First-principles data

crystal & system & method & remark & Fermi energy relative to the Ge VBM at which charge states +1 and 0 are equally stable [eV] & Fermi energy relative to the Ge VBM at which charge states 0 and -1 are equally stable [eV] \\
\hline
near-interface Ge dangling bond with three O back-bonds at GeO$_{2}$/Ge(110) & 2.0 Å into the amorphous GeO2 from interface 2 & r2SCAN & one site in one model; one charge is only metastable; the same calculation in HSE06 missed its lab check & -0.31 & 0.32 \\